Calculated properties

a mean-field microkinetic model on RPBE//rev-vdW-DF2 (worse than guessing on published processes) gives thermal NiAl ALD on Al-terminated NiAl(100) with Ni(iPr2DAD)2 as the nickel source and Al(CH3)3 as the subsequent co-reactant (doses: 10 Pa for 2 s then 100 Pa for 10 s, with 5 s purges, iPr-dad: 1,4-diisopropyl-1,4-diazabutadiene) (remark: this model missed its lab check; the model has no sink for the precursor's carbon, so any that stays limits growth; the cycles deposit an excess of the co-reactant's metal, with solid C favoured; the co-reactant alone keeps depositing its own metal) a net areal density of Al atoms added per cycle at 400 °C of 12 atoms/nm² and a net areal density of Ni atoms added per cycle at 400 °C of 0.00 atoms/nm². HSE06 predicts that a C dangling bond (backed by three C, a C on a Si site of the top layer) with added S near the interface of SiO2 on the polar faces of 4H-SiC (model 4) (1.1 Å into the 4H-SiC from interface 1, the Si face, (0001), of 4H-SiC against SiO2) (remark: one site in one model; its depth differs with its charge; this method missed its lab check) has an isotropic hyperfine coupling constant A_iso of the 33S nucleus with the most spin density, charge state 0 of 18.2 MHz. G0W0 from r2SCAN + r2SCAN relaxation energies predicts that a silver-for-zinc substitution in Mg1 O2 Zn1 (Pmc21, no. 26) (ordered phase of the alloy) (remark: less sure for a partly filled d or f shell; the host's gap may be too narrow; not converged with the cell's size; not checked against measurements) has an E(-/0) - E_VBM of 2.08 eV. HSE06 gives a chromium-for-zinc substitution in O1 Zn1 (charge state +1, total spin 3/2, point group approx. Cs) a total spin population on the Cr atoms of 2.78 electrons, a total spin population on the O atoms of 0.18 electrons and a total spin population on the Zn atoms of 0.04 electrons. PBE0-D3(BJ) on r2SCAN+rVV10 geometries predicts that the reaction Se-Se + H2O → Se-OH + H-Se of one molecule with one Se-Se bond in amorphous As2Se3 (at one 2.37 Å bond picked as typical, with the attacked Se bonded to 1 Se and 1 As, and the leaving Se to 1 Se and 1 As at an angle of 101° to the bond) (remark: not checked against measurements; a learned potential made the glass) has a pre-reactive complex energy relative to the separated reactants (free molecule and empty glass) of -0.25 eV. r2SCAN on HSE06 geometries predicts that a silicon antisite on the hafnium site complexed with a silicon antisite on the hafnium site in Hf1 O4 Si1 (I41/amd, no. 141) (charge +3, spin 3/2, about C1 symmetry, nucleus: Hf with 8 O at 2.04 to 2.33 Å, 4.05 Å from the atom with the most spin) (remark: the isotropic part lacks core polarization) has an isotropic hyperfine coupling constant of ¹⁷⁷Hf of -9.38 MHz and a ¹⁷⁷Hf dipolar HFC A_dip (A∥ = A_iso + 2A_dip) of -0.21 MHz. harmonic transition-state theory on rev-vdW-DF2 gives the cleavage of CH3NCCH2* into CH2CNCH2* and H* on Al/Cu-terminated η2-CuAl(001) (setting with b shortest and a longest) (remark: this method missed its lab check on barriers; the barrier may be too low, as DFT didn't follow the whole path) a log10(kf/s⁻¹) at 200 °C of -1.6, a log10(kf/s⁻¹) at 300 °C of 0.9, a log10(kf/s⁻¹) at 400 °C of 2.7, a log10 of the reverse reaction rate per site in s⁻¹ at unit coverages and 300 °C of 5.2 and a log10 of the reaction probability per incident gas molecule at 300 °C of 0.0. ωB97X-D3(BJ) gives the gas-phase abstraction Sc(Me-amd)3 + OH → Sc(CH3NC(CH3)NCH2)(Me-amd)2 + H2O (Me-amd: N,N'-dimethylacetamidinate) a Hirshfeld charge q(Sc) in the first product of 0.52 e, a new O–H bond length in the second product of 0.96 Å, a Mayer bond order (MBO) of the newly formed O–H bond in the second product of 1.00 and a Hirshfeld charge of the oxygen atom in the second product of -0.33 e. HSEsol predicts that a beryllium-for-boron substitution complexed with a boron vacancy in cubic BAs (F-43m, no. 216) (charge-state-specific ground-state geometry) (remark: the spin is unsure; the pair may not be bound; not checked against measurements) has an Ω_rel for q = -2 with EF at the valence-band maximum of 1.1 Å³, a relaxation volume for q = -2, EF at the CBM of 3.1 Å³, a minimum dE_f/dε over defect orientations for biaxial tensile strain in the (001) plane, q = -2, EF at the VBM of -79 meV/%, a maximum dE_f/dε over defect orientations for biaxial tensile strain in the (001) plane, q = -2, EF at the VBM of 111 meV/%, a dE_f/dε for uniaxial stress ∥ [110] (ε > 0 in tension, q = -2, EF = E_VBM, min. over orientations) of -84 meV/% and a max ∂E_form/∂ε for [110] uniaxial stress, tension positive, maximum taken over orientations, charge state q = -2, εF = VBM of 193 meV/%. DD-PBE0 on HSE06 geometries predicts that a zinc interstitial defect in Ge (at the measured lattice, charge +1, spin 1/2, about Td symmetry, nucleus: Zn with 10 Ge at 2.56 to 2.88 Å, part of the defect and with the most spin) (remark: probably depends on the cell's size; the isotropic part lacks core polarization) has an a_iso(⁶⁷Zn) of 759 MHz and a b(⁶⁷Zn) (hyperfine convention A∥ = a + 2b) of 0.00 MHz. LC-ωPBE-D3(BJ)/SMD//B3LYP-D4 gives SiGe etching by aqueous HF2⁻ plus NH4⁺ (cluster GeH(OH)2-SiH3, Ge-Si bond broken) (3 extra explicit H2O, [preassociated etchant] = 1 M, associative alternative to the lowest-energy path found) (remark: this method missed its lab check; rough, as a constrained structure stands in for a saddle; ωB97M-V's barriers for Ge and SiGe are far above those from measured etch rates) an effective activation Gibbs energy at 25 °C (maximum rise above the lowest preceding minimum, reactants included) of 169.8 kJ mol⁻¹. PBEsol (partly with r2SCAN force constants) + T-matrix and Boltzmann transport predicts that a cerium-for-gallium substitution in beta-Ga2O3 (q = +1 defect on the Ga(oct) site, excl. free-carrier scattering, directional avg.) (remark: the same calculation in r2SCAN missed its lab check on dopants that give free carriers; the defect's scattering is probably a little low) has a lattice thermal conductivity at 300 K for a defect concentration of 1 × 10¹⁷ cm⁻³ of 17.0 W/mK, a lattice thermal conductivity (LTC) with 1 × 10^18 defects/cm^3 at T = 300 K of 16.8 W/mK, a phononic thermal conductivity at 300 K with 1 × 10¹⁹ defects per cubic centimetre of 15.9 W/mK, a κL at 300 K with 1 × 10²⁰ defects/cm³ of 12.0 W/mK and a phononic thermal conductivity at 300 K with 1 × 10²¹ defects per cubic centimetre of 5.90 W/mK.